{"compound": "tetragonal intermetallic Pd₂Au₂Al", "space_group": "I4/mmm, #139", "system": "Zn-for-Al substitution, 1 out of 5", "method": "LDA", "density of states within about 0.4 eV of the Fermi level [states/eV per atom]": 0.296}
{"compound": "L12 FePd₃", "space_group": "Pm3̄m, #221", "method": "EAM (force field)", "volume [Å³ per atom]": 14.0}